First-principles data

| formula | space group | system | method | remark | result |
|---|---|---|---|---|---|
| reaction AlCpCl* → Al(Cp)* + Cl* on Al/Sc-terminated Al3Sc(111) | - | - | RPBE//rev-vdW-DF2 | this method puts whole depositions too far uphill | reaction energy relative to isolated adsorbed species, without coadsorbate interactions -0.39 eV |
| amorphous InGaZnO4 of low density (5.53 g/cm³) | - | O atom (bonded to 1 In, 1 Ga and 1 Zn at 1.81 to 2.07 Å), defect-free, quenched sample 2 | HSE06 on r²SCAN geometries | such values missed their lab check; a learned potential made the glass | ¹⁷O QCC (C_Q) 5.09 MHz |
| polar orthorhombic (Pca21) ZrO2 with Ti on 6.25% of the cation sites | - | (001) film at -3% biaxial strain, one quasi-random Zr30Ti2O64 cell, single domain, axis 1 the long one and 3 along the polarization as counted from fluorite | DFT-LDA | not checked against measurements; functionals disagree widely | piezoelectric coefficient e33 -0.77 C/m² |
| O vacancy near the interface between monoclinic HfO₂(001) and amorphous SiO₂, HfO₂ on top | - | 0.5 Å into the monoclinic HfO2 from interface 2, at a site bonded to 2 Hf + 1 Si | DFT (r2SCAN) | one site in one model; includes a wider rearrangement of the stack; the same calculation in HSE06 missed its lab check | disproportionation energy U_eff for 2 D^q → D^(q+1) + D^(q−1), q = +1 0.09 eV; disproportionation energy U_eff for 2 D^q → D^(q+1) + D^(q−1), q = 0 1.79 eV |
| *WO₂Br → *WOBr + *O over W(110) | - | - | rev-vdW-DF2 | this method puts whole depositions too far uphill | reaction energy relative to isolated adsorbed species, without coadsorbate interactions -0.95 eV |
| gas-phase ion-pair formation e⁻ + Nb(OMe)2 → Nb(OMe)⁺ + OCH3⁻ + e⁻ | - | - | B2GP-PLYP-D3(BJ)//ωB97X-D3(BJ) | not checked against measurements | thermochemical threshold at 0 K 9.85 eV |
| short-circuited Mo(110)/Hf₀.₅Zr₀.₅O₂(001)/Mo(110) capacitor with a polar Pca2_1 film | - | 8 cation planes thick, ordered alloy, bcc Mo strained to fit the film, abrupt single-domain model, polarization counted from cubic fluorite, with 1/2 O removed and 1/2 N added for each outermost cation at its top interface, polarized away from the top interface | LDA on r²SCAN+rVV10 geometries | not checked against measurements | out-of-plane electric field in the film (negative when opposite to the polarization) -0.5 MV/cm |
| pristine NiAl(110) | - | Mo atom (bonded to 6 F, and to Ni of the surface) of intact adsorbed MoF6, coverage 1.08 per nm² | RPBE ΔSCF on r²SCAN+rVV10 geometries | its lab check passed, but had no case like this; partly dissociated, with a bond stretched by over 18%; its calibration, in a metal, may not carry over; about the mean of a spin-split line; less sure for a transition metal in a compound | Mo 3d5/2 XPS peak position on a Fermi-referenced binding-energy scale calibrated with one measured line 229.87 eV |
| Al-for-Rh substitution at the Σ5 (310)[001] symmetric tilt grain boundary in RhAl of CsCl type | - | substituting for Rh 2.1 Å from the boundary plane, one antisite atom per 0.84 nm² | DFT (r2SCAN) | not checked against measurements | E_seg relative to a substitutional site in bulk RhAl (negative if bound) -0.78 eV |
| gaseous NHSiMe3 | - | name: trimethylsilylaminyl radical | B2GP-PLYP-D3(BJ)//ωB97X-D3(BJ) | - | electron affinity E(optimized neutral) − E(optimized anion) 1.78 eV |
| a-SiO₂ slab with 4.1 surface OH per nm² | - | reaction O-[C3H9Si]* + MoO2Cl2 → O-MoO2Cl* + [C3H9Si]Cl at a full inhibitor layer of hexamethyldisilazane (bound by SiMe3(NHSiMe3) + H* → SiC3H9* + SiC3H11N; 2.8 per nm²), less one molecule per cell,, 1.45 nm² cell | rev-vdW-DF2//r²SCAN+rVV10 | not checked against measurements; one patch of a glass that a learned potential made; the slab has a lower form | TS energy relative to separated reactants 1.14 eV; energy barrier with respect to the adsorbed state 1.58 eV; adsorbed-product state energy with respect to the isolated reactants -0.18 eV; E(separated products) − E(separated reactants) 0.36 eV |
| Si0.5Ge0.5(100)-(2×1), with one H on each dimer atom | - | etch step (*Ge)(*GeH)(*Si)SiH + HCl(g) → (*GeH)(*Si)SiHCl + *GeH (HCl breaking the Si-Ge back bond), at the Si that starts bonded to H at 1.49, Si at 2.36, Ge at 2.40 and Ge at 2.45 Å, whose 2.40 Å bond breaks, 1.22 nm² cell | HSE06-D3(BJ)//r²SCAN+rVV10 | r2SCAN+rVV10 missed its lab check on barriers; a lower path may exist; one random arrangement of the alloy | reaction barrier measured from the adsorbed initial state 1.46 eV; barrier height relative to the separated reactants 1.21 eV; backward barrier 1.27 eV; effective activation energy E_a,eff (greatest rise from any state to any later state) 1.46 eV |
| Si (Fd-3m) with Sn on 0.463% of the Si sites (2.3×10²⁰ cm⁻³) | - | periodic array of neutral dopants, at the undoped r2SCAN lattice, no spin-orbit coupling | TASK on r²SCAN geometries | the same calculation in HSE06 missed its lab check | calculated energy gap change due to doping, between the band edges of host character -0.011 eV |
| TiN(001)/a-HfO₂/TiN(001) MIM structure with 5.2 added oxygen atoms per nm² | - | added Cl atom (bonded to 1 Ti at 2.42 Å and 2 Hf at 2.76 to 2.99 Å; 2.3 Å into the amorphous HfO2 from the electrode's outer plane) at Cl on O's site (2.3 Å into the amorphous HfO2 from the electrode's outer plane) in a stack | PBEsol ΔSCF on r²SCAN geometries | atoms' shifts narrowly missed their lab check; one small model of the interface; the stack has a lower, rebuilt form; the oxide's binding energies are probably too high | Fermi-level-referenced Cl 2p3/2 binding energy (calibrated with one measured line) 198.42 eV |
| atomic H adsorbed on Ru/Si-terminated CsCl-type RuSi(110) | - | - | optB88-vdW//rev-vdW-DF2 | the same calculation in rev-vdW-DF2 missed its lab check | H₂(g)-referenced formation energy -0.19 eV |
| the reaction 5 Al(N(CH3)2)3(g) + Ti(N(CH3)2)2Cl2(g) → Al3Ti(s) + 2 AlCl(g) + 17 CH3NCH2(g) + 17/2 H2(g) | - | - | ωB97M-V with measured sublimation enthalpies and rev-vdW-DF2's formation energy of the solid | this method missed its lab check | ΔH_rxn(298 K) 25.33 eV |
| clean Mo(110) | - | surface Mo atom (bonded to 10 Mo, and to Cl and Hf of the adsorbate; level with the adsorbate-free surface's top heavy atom; one of 2 alike) beside intact adsorbed HfCp2Cl2, coverage 0.89 per nm² | RPBE ΔSCF on r²SCAN+rVV10 geometries | its lab check passed, but had no case like this; at best metastable, as a reacted form is lower | Mo 3d5/2 XPS peak position on a Fermi-referenced binding-energy scale calibrated with one measured line 227.76 eV; Mo 3d5/2 core-level shift with respect to the substrate line -0.13 eV |
| elemental rhodium | Fm-3m | suspended (100)-oriented film, 1.14 nm in thickness,, 6 atomic layers, with 6.9 N atoms/nm² adsorbed in an ordered layer on the top face | PBEsol on rescaled r²SCAN geometries | this method missed its lab check on elements' work functions | mean work function φ (upper and lower surfaces) 5.31 eV |
| a-In-Zn-O (In:Zn = 1:1) containing an H_i defect | - | mean over samples, Fermi level at the conduction band minimum, against ½H2 | DFT (r2SCAN) | a learned potential made the glass; not checked against measurements | defect formation energy at the lowest-energy site, q = +1 -1.50 eV; most-stable-site formation energy (charge -1, only hydridic H counted at -1) 0.97 eV |
| gaseous Fe(PF3)2⁻ | - | quartet, anion of: bis(trifluorophosphine)iron | PBE0-D3(BJ)//ωB97X-D3(BJ) | the doublet is spin-contaminated, so the true gap may differ much | doublet–quartet electronic energy gap (E_D − E_Q) 0.41 eV |
| aqueous cleavage of the Ge-O bond of Ge(OH)2F-OSiH3 (a cluster model of SiGe's oxide) by H2O2 (keeping its O-O bond) | - | 3 further explicit waters, etchant at 1 mol/L, associative path | LC-ωPBE-D3(BJ)/SMD//B3LYP-D4 | this method missed its lab check | relative Gibbs energy of the post-reaction complex (25 °C, separated reactants as zero) 40.3 kJ/mol |
| aqueous cleavage of the Si-Si bond of SiH(OH)-SiH2 in the ring SiH(OH)(SiH2)4 (a cluster model of amorphous silicon) by OH⁻ | - | 3 further explicit waters, etchant at 1 mol/L, direct path with no adduct | ωB97M-V/C-PCM//B3LYP-D4 | this method missed its lab check; the change with temperature is unreliable; a lower path may exist | base-10 logarithm of the per-bond Eyring rate in s⁻¹ at 80 °C and an etchant concentration of 1 mol L⁻¹ 1.6 |
| wurtzite-type GaN with scandium on 33.3% of the cation sites, segregated to every second (0001) plane | - | stress-free, Ga32Sc16N48 cell, single domain | DFT (PBEsol) | not checked against measurements | piezoelectric coefficient e33 1.27 C/m²; piezoelectric coefficient e31 -0.42 C/m²; piezoelectric coefficient e15 -0.30 C/m²; effective piezoelectric stress coefficient e31,f of a clamped film -1.01 C/m² |
| D022 Al₃Hf | - | - | PBEsol + Boltzmann transport with electron-phonon scattering | the same calculation in r2SCAN missed its lab check on Hall coefficients for a constant mean free path | ordinary low-field Hall coefficient R_H for B ∥ a at 295 K (negative for electrons) -0.037 ×10⁻¹⁰ m³/C; ordinary weak-field Hall coefficient at 295 K with the field along the c axis (negative for electron-like carriers) 1.63 ×10⁻¹⁰ m³/C; ordinary Hall coefficient R_0 in the weak-field limit at 295 K, averaged over directions (negative for electron-like carriers) 0.519 ×10⁻¹⁰ m³/C; 295 K Hall mobility calculated from directional means (phonon scattering only) 5.3 cm2/V·s |